HSE06 predicts that a Mg-on-Ga substitution next to a Zn-on-Ga substitution in hexagonal GaN (charge 0, spin 1, about Cs symmetry, nucleus: Ga with 4 N at 1.92 to 1.95 Å, 1.92 Å from the atom with the most spin, mean of 2 alike) (remark: probably depends on the cell's size; the isotropic part lacks core polarization) has an isotropic hyperfine parameter a(⁶⁹Ga) of -53.1 MHz and an anisotropic part (A∥ − a_iso)/2 of the ⁶⁹Ga hyperfine interaction of -0.43 MHz.